Simulation summary

Compound  Space group  Theory  Remark  r33^ion [pm/V]  r23^ion [pm/V]  r51^ion [pm/V]  r42^ion [pm/V]  r13^ion [pm/V]
ordered Mg0.5Hg0.5S  Pmc21  r2SCAN  signs depend on the cell's orientation  4.03  -2.74  -2.76  -0.74  -0.74